Calculated properties

| Formula | Symmetry | System | Method | Remark | Result | experiment |
|---|---|---|---|---|---|---|
| monoclinic ordered Ta₀.₅Nb₀.₅WSe₁.₅S₂.₅ | Pm, No. 6 | - | LDA | - | density of states within about 0.4 eV of the Fermi level 0.347 states/eV per atom | - |
| ordered PtGe₀.₅Si₀.₅ | - | (100) film, thickness ≈ 8 Å, indexed as {110} in the underlying tetragonal cell, Sn substituted for the outermost Ge | GGA-PBE | - | work function 4.30 eV | - |
| cubic zinc monoxide (ZnO) | F-43m, No. 216 | (110) surface plane, 6.5 Å thick film | PBE+D4 | doubtful: it includes the strain energy of another functional's geometry | surface energy 1.12 J/m2 | - |
| α-CsHF2 | I4/mcm | - | HSE06@PBE | - | calculated band gap 8.76 eV | - |
| trigonal CdSiNSb (11-20) surface | P3m1, No. 156 | 3.9 Å thick film | r²SCAN | - | surface energy 0.39 J/m2 | - |
| hexagonal lithium iodate (LiIO₃) | P6₃, No. 173 | (10-10) surface plane, 14.0 Å thick film | WC | doubtful: it includes the strain energy of another functional's geometry | surface energy 0.61 J/m2 | - |
| rhombohedral ordered Mg₀.₅Cd₀.₂₅Zn₀.₂₅O (11-20) surface | R3m, No. 160 | 7.8 Å thick film | HSE | - | calculated smallest direct gap 2.649 eV | - |
| orthorhombic HfZr₃CN₃ | Amm2, No. 38 | - | GGA-PBE | - | mean distance from C to its 6 nearest neighbours 2.292 Å | - |
| SrZrO3 | P4/mbm | - | GGA-PBEsol | - | shear modulus (Hill average) 94.81 GPa; Young's modulus (Hill average) 236.3 GPa; elastic constant C11 242.8 GPa; elastic constant C12 91.54 GPa; elastic constant C13 96.87 GPa; elastic constant C33 362.4 GPa | SrZrO3 (perovskite, Pnma): Young's modulus 170 GPa |
| monoclinic In₂Al₅ (100) surface | C2/m, No. 12 | 13.4 Å thick film | PET-OMat-S (machine-learned potential) | - | surface energy 0.72 J/m2 | - |
| Al5P3As2 | R3m | (11-20) surface, 3.9 Å film | r²SCAN | doubtful: it includes the strain energy of another functional's geometry | surface energy 0.76 J/m2 | - |
| tetragonal cobalt distannide (CoSn₂) | I4/mcm, No. 140 | (101) surface plane, 4.1 Å thick film | GGA-PBE | - | work function 4.40 eV | - |
| rhombohedral Cd₃In | R-3m, No. 166 | - | GGA-PBE | - | calculated band gap 0.00 eV | - |
| monoclinic NaScZn₄N₄ | P2/m, No. 10 | - | PET-OMAD-S (machine-learned potential) | - | shear modulus (Hill average) 79.17 GPa; Young's modulus (Hill average) 196.4 GPa; Poisson's ratio (Hill average) 0.240; longitudinal speed of sound in a polycrystal 6.378 km/s; transverse speed of sound in a polycrystal 3.728 km/s; elastic Debye temperature 549.5 K | - |
| Sr2TiNbO6 | Fm-3m | neutral O vacancy, 30-atom cell | GGA-PBEsol | - | density of states within about 0.4 eV of the Fermi level 0.300 states/eV per atom | - |
| cubic ordered Ba₀.₂₅Sr₀.₇₅ | Fm-3m, No. 225 | neutral Ba interstitial, 32 atoms/cell | r²SCAN+SOC | - | density of states within about 0.4 eV of the Fermi level 1.353 states/eV per atom | - |
| orthorhombic ordered Mg₀.₇₅Zn₀.₂₅S | Cmmm, No. 65 | - | GGA-PBEsol | - | volume 17.0 Å³/atom | - |
| Pb5SeTe4 | I4/mmm | (110) surface, 6.4 Å film | GGA-PBEsol | - | ionization energy 4.43 eV | - |
| monoclinic Mg₅ZnS₆ | C2/m, No. 12 | - | HSE | - | calculated widest gap near the Fermi level 2.905 eV; calculated gap between filled and empty levels 2.905 eV | - |
| Ni3Ga2Sb2 | C2/m | (001) surface, 5.1 Å film | LDA | - | calculated band gap 0.00 eV | - |
| C15b Laves phase MgCu₄Sn | - | neutral Sn vacancy defect, 24 atoms/cell | AM05 | - | density of states within about 0.4 eV of the Fermi level 0.324 states/eV per atom | - |
| rhombohedral ordered In₀.₂₅Ga₀.₅Al₀.₂₅As (11-20) surface | R3m, No. 160 | 8.3 Å thick film | GGA-PBE | - | calculated smallest direct gap 1.147 eV | - |
| Mg3Zn5O8 | Pm | Ga substituting for Zn (site 5 of 5), 20% Ga | GGA-PBE | - | calculated widest gap near the Fermi level 0.930 eV; calculated gap between filled and empty levels 0.000 eV | - |
| trigonal TiWC (11-20) surface | P3m1, No. 156 | 7.5 Å thick film | GGA-PBEsol | - | calculated band gap 0.00 eV | - |